* SrInB2O6 (space group R-3), Ge substitutional on B, on 1 of 8 sublattice sites: r²SCAN energy of substitution 1.2 eV
* B-ditantalum pentoxide, Cu substitutional on Ta, on 1 of 12 sublattice sites: r²SCAN energy of substitution 13.2 eV
* Ag2In2GeSe6 (space group Cc), V substituting for Ge, 1 in 4: LDA (remark: doubtful: it includes the strain energy of another functional's geometry) energy of substitution -0.4 eV
* Cu3AsSSe3 (space group Cm), Bi substitutional on As, on 1 of 4 sublattice sites: PBEsol energy of substitution -0.1 eV
* magnesium dicarbide (space group P4_2/mnm), Ir substitutional on Mg, on 1 of 16 sublattice sites: HSE06 energy of substitution 2.3 eV
* orthorhombic platinum monosilicide, Mg substitutional on Si, on 1 of 16 sublattice sites: PBEsol energy of substitution -0.6 eV
* Si5C (space group P2/m), As substitutional on Si (site 3 of 5), on 1 of 20 sublattice sites: HSE06 energy of substitution -0.2 eV
* BaSbAs (space group P3m1), Al substituting for As, 1 in 9: r2SCAN+rVV10 (remark: doubtful: the cells may differ in a second way, such as a distortion that only some of them made, so their differences needn't come from the stated change) energy of substitution 0.5 eV
* D022 VPt3 (space group I4/mmm), Li substituting for Pt (site 2 of 2), 1 in 24: PBEsol energy of substitution 0.1 eV
* intermetallic RhNi5Cu6 (space group P2/m), Fe substitutional on Ni (next to 8 Cu and 4 Ni), on 1 of 10 sublattice sites: r²SCAN energy of substitution -0.2 eV
* alpha-ditantalum carbide, Gd substitutional on Ta, on 1 of 18 sublattice sites: HSE06 (remark: doubtful: it includes the strain energy of another functional's geometry) energy of substitution 3.1 eV
* rubidium copper bromide RbCu2Br3 (space group Cmcm), I substitutional on Br (4-fold site), on 1 of 12 sublattice sites: PET-OMat-S (machine-learned potential) energy of substitution 0.4 eV
* palladium tin sulfide Pd3Sn2S2 (space group I2_13), N substitutional on S, on 1 of 8 sublattice sites: r2SCAN+SOC (remark: doubtful: it includes the strain energy of another functional's geometry) energy of substitution 2.2 eV
* intermetallic IrAl2 (space group P31m), Sn substitutional on Al (13-fold site), on 1 of 36 sublattice sites: HSE06 (remark: doubtful: it includes the strain energy of another functional's geometry) energy of substitution 1.4 eV
* Ti2V2GeSi (space group P4mm), W substitutional on vanadium, on 1 of 8 sublattice sites: PBEsol energy of substitution 0.5 eV
* Y2Pd2In (space group P4/mbm), Li substituting for Pd, 1 in 12: HSE06 energy of substitution 1.9 eV
* W3MoS6Se2 (space group Imm2), Cl substitutional on Se, on 1 of 4 sublattice sites: HSE06+D3(BJ) (remark: doubtful: it includes the strain energy of another functional's geometry) energy of substitution 1.3 eV
* tetragonal LaVO4 (space group I41/amd), Al substituting for V, 1 in 8: rMS-RPBEl (remark: doubtful: it includes the strain energy of another functional's geometry) energy of substitution 4.6 eV
* intermetallic NbPd5Ag2 (space group I4/mmm), In substitutional on Pd (next to 4 Ag, 2 Nb and 6 Pd), on 1 of 20 sublattice sites: PBEsol (remark: doubtful: it relaxed to a cell whose proportions differ from the given one's by over 8%) energy of substitution -0.1 eV
* ilmenite-type ZnTiO3 (space group R-3), As substituting for Ti, 1 in 8: r²SCAN energy of substitution 7.5 eV
* intermetallic Au3Ag7In2 (space group P3m1), Pb substitutional on Ag (site 1 of 7), on 1 of 28 sublattice sites: N12 (remark: doubtful: it includes the strain energy of another functional's geometry) energy of substitution 0.6 eV
* hafnium molybdenum germanide HfMoGe (space group P31m), W substitutional on Hf, on 1 of 9 sublattice sites: HSE06 energy of substitution 1.7 eV
* L12 TaCo3 (space group Pm-3m), Pd substituting for Ta, 1 in 8: PET-OMat-S (machine-learned potential) energy of substitution 2.5 eV
* intermetallic MoZn6 (space group Fm-3m), Au substitutional on Zn, on 1 of 24 sublattice sites: vdW-DF3-opt1 (remark: doubtful: it includes the strain energy of another functional's geometry) energy of substitution 0.4 eV
* zinc indium selenide (space group I4_1/amd), Ag substitutional on Zn, on 1 of 4 sublattice sites: PET-OMat-S (machine-learned potential) energy of substitution 1.1 eV
* calcium copper platinum germanide CaCuPtGe2 (space group I-4m2), Sr substitutional on Ca, on 1 of 5 sublattice sites: PBEsol energy of substitution 0.1 eV
* intermetallic PdIn (space group Pm-3m), Lu substitutional on In, on 1 of 16 sublattice sites: PET-OMat-S (machine-learned potential) energy of substitution -1.5 eV
* intermetallic TiCoPdGa (space group I-4m2), Pb substitutional on Ga, on 1 of 8 sublattice sites: PET-OMat-S (machine-learned potential) energy of substitution 1.9 eV
* Ga5Al2As4Sb3 (space group Cm), Te substitutional on As (site 4 of 4), on 1 of 12 sublattice sites: r2SCAN+D3(BJ)-ATM (remark: doubtful) energy of substitution 0.8 eV
* intermetallic Au2Zn3Sn2 (space group P6_3/mmc), Ga substitutional on Sn, on 1 of 12 sublattice sites: SevenNet-0 (machine-learned potential) energy of substitution -0.1 eV
* Hg4Zn3Se2Te5 (space group Cm), Li substituting for Hg (site 3 of 4), 1 in 12: SG4 (remark: doubtful: it includes the strain energy of another functional's geometry) energy of substitution -1.0 eV
* potassium gold carbide KAuC2 (space group P4/mmm), Ag substitutional on Au, on 1 of 8 sublattice sites: mBEEF (remark: doubtful: it includes the strain energy of another functional's geometry) energy of substitution 0.8 eV